Compound; Case; Functional; Remark; ¹¹⁵In nuclear quadrupole coupling constant (C_Q) [MHz]
amorphous InGaZnO₄ quenched at 270 K/ps; "In atom (bonded to 4 O; 3.42 Å from the defect) at interstitial H (charge +1; as a hydroxyl; nearest metals Zn at 2.4 Å, Zn at 2.5 Å, Ga at 2.6 Å, In at 2.8 Å and Zn at 2.8 Å)"; LAK on r2SCAN geometries; "such values missed their lab check, which had only other elements; a learned potential made the glass; includes a lasting rearrangement of the glass"; 147